Calculated properties

amorphous Al76Ti16Hf8 oxide was studied in r²SCAN (remark: a learned potential made the glass), where its static relative permittivity εr equals 11.9.

Within r²SCAN, amorphous In74Ge13Sn13 oxide (remark: a learned potential made the glass) is found to have a static relative permittivity εr of 16.7.

Within r²SCAN, amorphous Zr0.72La0.18Sc0.1O1.86 (remark: a learned potential made the glass) is found to have a static relative permittivity εr of 24.0.

amorphous Hf71Nb29 oxide was studied in r²SCAN (remark: a learned potential made the glass), where its static relative permittivity εr equals 22.7.

amorphous Si64Ca36 oxynitride with 58% N was studied in r²SCAN (remark: a learned potential made the glass), where its static relative permittivity εr equals 10.7.

amorphous Ge26Sb13As5Se56 was studied in r²SCAN (remark: a learned potential made the glass), where its static relative permittivity εr equals 15.3.

amorphous Ta0.72Ba0.28O2.08 was studied in r²SCAN (remark: a learned potential made the glass), where its static relative permittivity εr equals 16.4.

amorphous silicon zirconium oxynitride (Si0.92Zr0.08ON0.667) was studied in r²SCAN (remark: a learned potential made the glass), where its static relative permittivity εr equals 6.58.

Within r²SCAN, amorphous aluminum hafnium oxynitride (Al0.77Hf0.23O1.135N0.32) (remark: a learned potential made the glass) is found to have a static relative permittivity εr of 11.2.

Within r²SCAN, amorphous Si0.51B0.4Al0.09O1.76 (remark: a learned potential made the glass) is found to have a static relative permittivity εr of 3.87.

Within r²SCAN, amorphous Hf62Si25Zr13 oxynitride with 47% N (remark: a learned potential made the glass) is found to have a static relative permittivity εr of 19.3.

amorphous Si0.45Al0.41Zr0.14O1.79 was studied in r²SCAN (remark: a learned potential made the glass), where its static relative permittivity εr equals 7.14.